{"formula": "tetragonal NaBiTi2O6", "sg": "P4mm", "case": "O_i^{0} defect, pure-element reservoirs, 30-atom supercell", "xc": "DFT (PBEsol)", "formation energy [eV]": 0.66}
{"formula": "tetragonal PdCu2", "sg": "I4/mmm", "case": "(001) surface, 17.8 Å thick film", "xc": "TM", "remark": "doubtful: it includes the strain energy of another functional's geometry", "surface energy [J/m²]": 2.20}
{"formula": "cubic CrIr3", "sg": "Pm-3m", "case": "(111) surface, 4.4 Å thick film", "xc": "hybrid DFT (HSE06)", "density of states within about 0.2 eV of the Fermi level [states/eV per atom]": 0.619, "largest spin moment on one atom [μB]": 3.182}
{"formula": "orthorhombic MgPd2Au5", "sg": "Pbam", "case": "V_Pd^{0} defect, pure-element reservoirs, 32-atom supercell", "xc": "DFT (r2SCAN)", "formation energy [eV]": 1.18}
{"formula": "monoclinic Pd3Zn2O8", "sg": "C2/m", "xc": "DFT (PBEsol)", "remark": "without LO-TO splitting", "highest zone-center phonon [cm⁻¹]": 651}
{"formula": "SnGeTe3", "sg": "Ima2", "case": "Bi substituting for Sn, 1 in 6", "xc": "DFT (LDA)", "density of states within about 0.4 eV of the Fermi level [states/eV per atom]": 0.377}
{"formula": "Cr3FeCo8", "sg": "Cm", "xc": "DFT (PBEsol)", "volume [Å³ per atom]": 10.1}
{"formula": "rhombohedral Na2LiRh3S6", "sg": "R-3", "xc": "PET-OMat-S (machine-learned potential)", "formation energy [eV per atom]": -0.78}
{"formula": "tetragonal ordered Hf0.5Ti0.5NiCuGa", "sg": "P-4m2", "case": "V_Cu^{0} defect, calculated in a cell of 32 atoms", "xc": "r²SCAN+rVV10+SOC", "density of states within about 0.4 eV of the Fermi level [states/eV per atom]": 0.458}
{"formula": "tetragonal In6GaBi", "sg": "P4/mmm", "case": "Mg_In defect (next to 4 Ga and 8 In), 1 of 24 replaced", "xc": "DFT (r2SCAN)", "substitution energy [eV]": -0.27}
{"formula": "rhombohedral ordered BaSi1.25Ge0.75", "sg": "R3", "xc": "DFT (r2SCAN)", "volume [Å³ per atom]": 26.3}
{"formula": "hexagonal Sc4SnBiN2", "sg": "P-6m2", "xc": "hybrid DFT (HSE06)", "density of states within about 0.2 eV of the Fermi level [states/eV per atom]": 0.385}
{"formula": "rhombohedral ordered Hf3Nb3Sn1.5Si0.5", "sg": "R-3", "xc": "MACE-MPA-0 (machine-learned potential)", "volume [Å³ per atom]": 19.5}
{"formula": "rhombohedral Sc2AsS", "sg": "R-3m", "case": "(11-20) surface, 7.5 Å thick film", "xc": "DFT (PBEsol)", "surface energy [J/m²]": 1.33}
{"formula": "trigonal Mo2Zn9Al3", "sg": "P-3m1", "case": "Al_Zn^{0} defect (next to 2 Al, 2 Mo and 6 Zn), pure-element reservoirs, 42-atom supercell", "xc": "MACE-MPA-0 (machine-learned potential)", "formation energy [eV]": -0.22}
{"formula": "rhombohedral BaBiO3", "case": "Mn_Bi defect (site 2 of 2), 1 of 6 replaced", "xc": "DFT (PBEsol)", "substitution energy [eV]": -1.56}